DFT results

Within r2SCAN+U, rhombohedral MgMn(BO$_{3}$)$_{2}$ (#148) is found to have a largest local moment of 2.66 Bohr magnetons, a μ$_{0M}$ of 0.00 T and an energetic preference for ferromagnetism over the lowest-lying alternative ordering of -1 meV per magnetic atom.

Within DFT (PBE), orthorhombic lithium tetrafluoronickelate(II) (Li$_{2}$NiF$_{4}$) (#74) is found to have a largest local moment of 1.64 Bohr magnetons, a μ$_{0M}$ of 0.00 T and an energetic preference for ferromagnetism over the lowest-lying alternative ordering of -2 meV per magnetic atom.

Within r2SCAN meta-GGA, tetragonal potassium silver copper fluoride K$_{2}$AgCuF$_{6}$ (#127) is found to have a largest local moment of 0.72 Bohr magnetons, a μ$_{0M}$ of 0.00 T and an energetic preference for ferromagnetism over the lowest-lying alternative ordering of -18 meV per magnetic atom.

Within r2SCAN meta-GGA, SrLaCrTcO6 (R3) is found to have a largest local moment of 2.27 Bohr magnetons, a μ$_{0M}$ of 0.00 T and an energetic preference for ferromagnetism over the lowest-lying alternative ordering of -175.1 meV per magnetic atom.

monoclinic lithium manganese oxide LiMn$_{5}$O$_{10}$ (#8) was studied in r2SCAN+U, where its largest local moment equals 3.22 Bohr magnetons, its μ$_{0M}$ equals 0.99 T and its energetic preference for ferromagnetism over the lowest-lying alternative ordering equals 2.4 meV per magnetic atom.

Experimentally, Co2VSn (Fm-3m) has a saturation moment per atom of 0.302 μB (L2_1 Heusler). Within DFT (PBE), Heusler Co$_{2}$VSn is found to have a largest local moment of 1.07 Bohr magnetons, a μ$_{0M}$ of 0.64 T, a magnitude of the spin polarisation P at the Fermi energy of 100 % and an energetic preference for ferromagnetism over the lowest-lying alternative ordering of 52 meV per magnetic atom.

Within r2SCAN meta-GGA, orthorhombic lanthanum gadolinium molybdenum oxide LaGdMoO$_{6}$ (#21) is found to have a largest local moment of 6.85 Bohr magnetons, a μ$_{0M}$ of 0.00 T and an energetic preference for ferromagnetism over the lowest-lying alternative ordering of -2 meV per magnetic atom.

Within r2SCAN+U, orthorhombic sodium manganese vanadium oxide NaMnVO$_{4}$ (#63) is found to have a largest local moment of 4.15 Bohr magnetons, a μ$_{0M}$ of 0.00 T and an energetic preference for ferromagnetism over the lowest-lying alternative ordering of -4 meV per magnetic atom.